{"compound": "monoclinic hafnium oxide", "space_group": "P2_1/c, monoclinic", "system": "Ca substitutional on Hf next to a vacancy on the O sublattice (CaHf–VO), charge -1, spin 1/2, on the O site with 3 Hf at a mean 2.08 Å, about C1 symmetry, nucleus: O with 3 Hf at 2.06 to 2.11 Å, 2.11 Å from the atom with the most spin", "method": "r²SCAN on HSE06 geometries", "remark": "the sign means little, as η is near 1", "¹⁷O quadrupole coupling constant [MHz]": -1.18}